crystal  symmetry  system  method  remark  result  experiment
ZrNbV4Ir2  Pm  -  AM05  doubtful: it includes the strain energy of another functional's geometry  E_form -0.38 eV per atom  -
CaN6  Fddd  -  DD-r²SCANH  -  calculated largest gap near EF 6.425 eV; calculated electronic gap between occupied and empty levels 6.425 eV  -
Al4Zr2C5  R-3m  -  MS1  -  DOS near EF (about ±0.4 eV) 0.138 states/eV per atom  -
InGa7P2As6  Cmm2  neutral In-on-Ga antisite (site 1 of 5), 32-atom cell, from the pure elements  HSE06  doubtful: it includes the strain energy of another functional's geometry  formation energy E_f 0.35 eV  -
Ge3Si2  I41/amd  (001) slab, hydrogen-terminated film, 20.9 Å thick  LDA  -  EA 3.96 eV  -
SrPbCdO2Cl2  Cm  neutral Sr vacancy, 28-atom cell  r2SCAN  -  calculated largest gap near EF 3.001 eV; calculated electronic gap between occupied and empty levels 0.048 eV  -
Na3LaCl6  R-3  (11-20) slab, t_film = 10.5 Å  mBEEF  -  calculated lowest direct bandgap 3.829 eV  -
SrPd2In  P63/mmc  neutral Ar interstitial, 32-atom supercell  PBEsol  -  DOS near EF (about ±0.4 eV) 0.442 states/eV per atom  -
W3Cr2  P4/mmm  (110) slab, t_film = 4.3 Å  HSE06  -  calculated bandgap 0.00 eV  -
TaMo  C2/m  (100) slab, t_film = 7.9 Å  r2SCAN  -  mean nearest-neighbor separation 2.654 Å; z_max − z_min of the slab's atomic positions 6.423 Å; shortest interatomic distance 2.603 Å  -
HfNbNiSi2  C2/m  (010) surface, 3.8 Å film  HSE06  -  calculated bandgap 0.00 eV  -
Ti2Al5  P-1  neutral Al vacancy (site 1 of 3), 28-atom cell  PBEsol  -  DOS near EF (about ±0.4 eV) 0.668 states/eV per atom  -
CuBO2  I-42d  (110) surface, 15.2 Å film  HSE06  -  calculated bandgap 2.96 eV  -
YIrZn  Cmcm  -  PET-OMAD-S (machine-learned potential)  -  isotropic shear modulus μ (Hill approximation) 46.70 GPa; Hill Young's modulus EH 124.0 GPa; Poisson's ratio (Voigt–Reuss–Hill average) 0.328; longitudinal wave velocity of the polycrystalline aggregate 4.183 km s⁻¹; S-wave velocity of the polycrystalline material 2.116 km s⁻¹; Debye temperature from elastic constants 267.6 K  -
InGa2B2Sb5  R3m  (11-20) slab, t_film = 4.1 Å  optPBE-vdW  doubtful: it includes the strain energy of another functional's geometry  surface energy σ 0.35 J/m2  -
Ga6NAs4Sb  Cm  neutral As vacancy (site 2 of 4), 36-atom supercell  PBEsol  -  DOS near EF (about ±0.4 eV) 0.139 states/eV per atom  -
HgTl4S2  P-1  (100) surface, 15.5 Å film  HSE06  -  surface energy σ 0.14 J/m2  -
Pd3S8  R-3  P substituting for S (4-fold site), 1 in 24  LDA  doubtful: it includes the strain energy of another functional's geometry  substitutional energy -0.15 eV  -
HfNi2Si2  I4/mmm  Ge substituting for Ni, 1 in 10  r2SCAN  -  substitutional energy 2.48 eV  -
TaRh2  Pnma  (001) slab, t_film = 16.5 Å  PBEsol  -  surface energy σ 2.53 J/m2  -
La2C2N4O  C2/c  O-site P, 1 in every 6 substituted  r²SCAN+D3(BJ)-ATM  doubtful: it includes the strain energy of another functional's geometry  substitutional energy 7.41 eV  -
MgAu5Bi  P4/mmm  neutral Au self-interstitial, relative to the pure elements, supercell of 28 atoms  optB88-vdW  doubtful: it includes the strain energy of another functional's geometry  formation energy E_f -0.12 eV  -
NiCu4  I4/mmm  (101) slab, t_film = 9.9 Å  vdW-DF2  -  E_vac − EF 4.99 eV  -
LaIrSbO  P4/nmm  (100) surface, 8.4 Å film  PBEsol  -  surface energy σ 1.09 J/m2  -
KTlCu2Cl4  I222  -  r2SCAN  -  orientationally averaged effective hole mass (harmonic average) 1.653 m₀  -
Ni3GeSi2  P21/m  (001) slab, t_film = 7.9 Å  HSE06  -  DOS near EF (about ±0.2 eV) 0.310 states/eV per atom  -
Sn7Ge9  P1  -  HSE06  -  calculated electronic gap between occupied and empty levels 0.000 eV  -
TaIr  -  (101)-oriented slab, ~11 Å thick ({210} of the parent cubic lattice), outermost Ir replaced by Co  mBEEF  -  E_vac − EF 4.52 eV  -
cotunnite-type MnF2  Pnma  (001) slab, t_film = 3.4 Å  HSEsol  not the ground state  calculated bandgap 4.69 eV  bulk MnF2 (phase not stated): band gap = 9.9 eV (polymorph uncertain)
In5Bi  R32  neutral O interstitial, 24-atom cell, In-rich  PBEsol  doubtful: the cells may differ in a second way, such as a distortion that only some of them made, so their differences needn't come from the stated change  formation energy E_f -1.85 eV  -
Cd5ZnSe5Te  P3  neutral Cd vacancy (site 1 of 3), 36-atom supercell  PBEsol  -  calculated largest gap near EF 0.614 eV; calculated electronic gap between occupied and empty levels 0.000 eV  -
Zr2PdAl3  R-3m  Zr-site Ti, 1 in every 8 substituted  optB88-vdW  -  DOS near EF (about ±0.4 eV) 0.884 states/eV per atom  -